Simulation summary

With r²SCAN+rVV10 on rescaled r²SCAN geometries, we obtain for F migration by the interstitial mechanism in WSi2 in I4/mmm (remark: not checked against measurements) an E_m (3D diffusion, without ZPE) of 0.63 eV and an activation energy for three-dimensional migration including r2SCAN zero-point energy of 0.62 eV.